Computed values

- YCuTe2 (space group No. 156), Te vacancy (V(Te)), Wyckoff position 1b at (1/3, 2/3, 0.75): DD-RSH-CAM (remark: further charges may be stable) (+2/0) charge transition level above the VBM 0.22 eV, (+2/0) charge transition level below the CBM 0.98 eV
- Ge8Te7Se (space group R3m), Ga on Ge's site, site 9b at 0.16 0.84 0.83, in the growth that favours it most: r2SCAN+rVV10 with HSE06 band edges E_f(q = 0, EF = E_VBM) 0.88 eV, E_f(q = -1, EF = E_VBM) 0.88 eV
- La6RhO12 (space group No. 148): r2SCAN with spin–orbit coupling local orbital moment on Rh for spin quantisation along the c axis 0.005 μB, orbital contribution to the Rh magnetic moment with spins oriented along the a axis 0.014 μB
- weberite-type Y3TaO7 (space group No. 20), substitutional N on the O site (N(O)), Wyckoff position 4b at (0, 0.43, 0.25), most favourable chemical potential limit for the defect: r2SCAN with HSE06 band edges formation energy (EF = Eg/2) 0.83 eV
- Co6Ni3Ir (space group No. 11), 193Ir Mössbauer resonance: r2SCAN Ir quadrupole splitting 0.36 mm/s, electric field gradient (EFG) Vzz at iridium nuclei 2.32 ×10²¹ V/m², asymmetry parameter of the electric field gradient at Ir 0.14
- europium hydride chloride (space group No. 129): r2SCAN+U ΘCW -5.0 K
- Mo2CoNi (space group Pmm2): r2SCAN with spin–orbit coupling magnetic anisotropy constant K 0.0049 MJ/m³, magnetocrystalline anisotropy energy 0.0016 meV per magnetic atom
- HfRhIrAl (space group I-4m2): r2SCAN electric field gradient (EFG) Vzz at hafnium nuclei -1.07 ×10²¹ V/m², size of the Hf NMR quadrupolar coupling CQ 86.8 MHz, Hf NQR frequency ν_NQR (highest line) 18.6 MHz, electric field gradient (EFG) Vzz at rhodium nuclei 0.69 ×10²¹ V/m²